Calculated properties

| Compound | Space group | Case | Theory | Result |
|---|---|---|---|---|
| MoN₂Zr(010) surface | Pnma | 7.6 Å thick film | r2SCAN | average nearest-neighbor distance 2.080 Å; film thickness (nucleus to nucleus) 6.108 Å; shortest nearest-neighbor distance 1.988 Å |
| Ti2NbVO8 | Imm2 | (100) surface, 9.8 Å film | r2SCAN | average nearest-neighbor distance 1.871 Å; film thickness (nucleus to nucleus) 9.008 Å; shortest nearest-neighbor distance 1.663 Å |
| AgCa₂N(001) surface | Cmcm | 14.6 Å thick film | PBEsol | average nearest-neighbor distance 2.477 Å; film thickness (nucleus to nucleus) 12.25 Å; shortest nearest-neighbor distance 2.336 Å |
| As₂CrSc(112̄0) surface | R3̄m | 7.5 Å thick film | PBEsol | average nearest-neighbor distance 2.518 Å; film thickness (nucleus to nucleus) 5.963 Å; shortest nearest-neighbor distance 2.434 Å |
| Mo₂Nb₂V₃(101̄1) surface | R3̄m | 11.2 Å thick film | r2SCAN | average nearest-neighbor distance 2.575 Å; film thickness (nucleus to nucleus) 10.25 Å; shortest nearest-neighbor distance 2.475 Å |
| MgSr₂Zn | - | (110)-oriented film, ~8 Å thick, outermost Mg replaced by In | PBEsol | average nearest-neighbor distance 3.324 Å; distance between the outermost atomic planes 5.703 Å; nearest-neighbour distance from a substitution site to the rest of the slab 3.387 Å |
| Ag₂Se₄W | I4̄2m | isolated sheet, 2-layer-thick film | r2SCAN+rVV10 | average nearest-neighbor distance 2.437 Å; distance between the outermost atomic planes 8.205 Å; average interlayer distance d 5.220 Å |
| AlAs₅Ga₂In₂(100) surface | I4̄m2 | 4.1 Å thick film | HSE06 | average nearest-neighbor distance 2.446 Å; film thickness (nucleus to nucleus) 3.004 Å; shortest nearest-neighbor distance 2.394 Å |